First-principles data

Task: estimate the r2SCAN result for an O atom (bonded to 2 In, 1 Ga and 1 Zn; 2.94 Å from the defect) at an O vacancy holding two H (charge +2; as one H on metal and a hydroxyl; the missing O was bonded to 1 In and 2 Ga; nearest metals Ga at 1.9 Å, Ga at 2.1 Å, In at 2.3 Å, Zn at 2.9 Å and Zn at 3.1 Å) in amorphous form of InGaZnO4 (remark: not checked against measurements; a learned potential made the glass; includes a lasting rearrangement of the glass; without the cell's charged background, about 0.2 eV higher per unit of positive charge; with the core hole its sign may differ).
Answer: initial-state chemical shift of the O 1s binding energy from its mean in the defect-free film 0.04 eV and initial-state contribution to the O 1s binding energy shift, referenced to the same atom with no defect present 0.08 eV